Simulation summary

At the r²SCAN+rVV10 level, the band of the antisymmetric Si-O stretch of O bonded to Mg and two Si (mixed with the bend of OH bonded to Si; 2 modes per cell) at the reacting site before the step Mg-O-H* + Hf(NMe2)4 → Mg-O-Hf(NMe2)3* + HNMe2 (earlier: MgCp2 binds at O-H and loses Cp as CpH, then H2O replaces the grafted group's Cp with OH, releasing CpH) on α-cristobalite SiO2(101) with 4.9 single silanols per nm² (1.6 nm² cell) (remark: not checked against measurements; other bonds also changed, which the equation doesn't show) shows an IR intensity per cell with the field normal to the surface of 30 km/mol. According to r²SCAN+rVV10, the band of the C-C stretch of CH3 bonded to C (the highest in wavenumber of 3 such; 2 modes per cell) at the reacting site after the step Cu(acac)2 → Cu(acac)* + acac* on clean Ru(0001) surface (1.0 nm² cell) (remark: not checked against measurements; the product may have lower forms) has an IR intensity per cell with the field normal to the surface of 20 km/mol. According to r²SCAN+rVV10, the band of the twist of CH2 bonded to C and three Mo (mixed with the antisymmetric deformation of CH3 bonded to C; rock of CH3 bonded to C; one mode per cell) at the reacting site after the step ZnEt2 → ZnEt* + Et* on clean Mo(110) surface (1.1 nm² cell) (remark: not checked against measurements; the product may have lower forms) has an IR intensity per cell with the field normal to the surface of 0.0 km/mol. At the PBEsol level, the band of the O-H stretch of hydrogen-bonded OH bonded to two Al (one mode per cell) at the reacting site after the step O-H* + RuCp2 → O-Ru(C5H5)* + CpH on (0001)-oriented α-Al2O3 with a hydroxylated surface (15.3 bridging OH sites/nm²) (1.4 nm² cell) (remark: not checked against measurements; the product may have lower forms; rough, from few k-points) shows a total in-plane IR intensity per cell (both components added) of 750 km/mol. According to rev-vdW-DF2, the band of the Si-N stretch of NH2 bonded to Hf and Si (one mode per cell) at the reacting site after the step N-H* + Hf(NEtMe)4 → N-Hf(NEtMe)3* + HNEtMe on β-Si3N4(0001) surface terminated with 6.0 NH2 and 6.0 NH per nm² (1.5 nm² cell) (remark: not checked against measurements; the product may have lower forms) has an IR intensity per cell with the field normal to the surface of 14 km/mol. At the rev-vdW-DF2 level, the band of the symmetric C-H stretch of CH3 bonded to Sn (2 modes per cell) at the reacting site after the step O-SnMe3* + H2O → O-SnMe2(OH)* + CH4 (earlier: SnMe4 binds at O-H and loses Me as CH4) on amorphous InGaZnO4 with a surface OH density of 6.9 nm⁻² (1.2 nm² cell) (remark: not checked against measurements; one small patch, and a learned potential made the glass; the product may have lower forms) shows an IR intensity per cell with the field normal to the surface of 3.3 km/mol. At the PBEsol level, the band of the rock of PH2 bonded to Ge (one mode per cell) at the reacting site after the step PH3(g) → PH2* + H* (at two bonded surface atoms (bare Ge and bare Ge)) on otherwise hydrogen-terminated Si(110) surface (1.3 nm² cell) (remark: not checked against measurements; the product may have lower forms; rough, from few k-points) shows a total in-plane IR intensity per cell (both components added) of 68 km/mol. According to PBEsol, the band of the bend of NH bonded to two Hf and Si (mixed with the Si-N stretch of NH bonded to two Hf and Si; rock of CH3 bonded to Si; the lower in wavenumber of 2 such; 2 modes per cell) at the reacting site after the step N-H* + SiMe3(NMe2) → N-SiMe3* + HNMe2 on aminated monoclinic HfO2(001) with 3.8 bridging NH2 and 3.8 bridging OH per square nanometre (1.1 nm² cell) (remark: not checked against measurements; the product may have lower forms) has an IR intensity per cell with the field normal to the surface of 6.9 km/mol. At the rev-vdW-DF2 level, the band of the antisymmetric Mo-O stretch of O bonded to Mo (mixed with the bend of NH bonded to three Al; one mode per cell) at the reacting site after the step O-H* + MoO2Cl2 → O-MoO2Cl* + HCl on OH/H-terminated AlN(10-10) (one OH on each surface Al, one H on each surface N) (0.9 nm² cell) (remark: not checked against measurements; the product may have lower forms) shows an IR intensity per cell with the field normal to the surface of 68 km/mol.